Computed values

compound  case  functional  remark  segregation energy referenced to dopants in the middle of the film (negative when segregation is favored) [eV per Gd]
a free-standing (101) film of 6 cation layers cut from tetragonal (P42/nmc) Hf0.5Zr0.5O2  indexed on a 3.6 × 3.6 × 5.2 Å cell, Hf and Zr in alternate planes, bare, doped with 2 Gd for Hf and 1 O vacancy per 45 Å² cell, dopants in the outermost cation layer  PBEsol on r2SCAN+rVV10 geometries  the same calculation in r2SCAN+rVV10 missed its lab check; the doped film is only metastable; the doped film is only metastable with the dopants in the middle  -0.624